Simulation summary

compound & case & functional & remark & result \\
\hline
bare (110)-oriented tungsten surface & ordered monolayer of the phosphonic acid C11H23O3P (R-PO(OH)2 → RPO3H* + ½ H2, R = undec-10-enyl), 4.04 × 10¹⁴ molecules/cm², 2 per cell & rev-vdW-DF2 & this kind of calculation missed its lab check; such tilts were far too large & avg. tail tilt vs. surface normal 44.5 deg \\
antipolar orthorhombic (Pbca) HfO2 with Se on 1.56% of the anion sites & stress-free, Hf32O63Se cell & DFT (LDA) & not checked against measurements & calculated E_g (counting any defect levels) 2.9 eV \\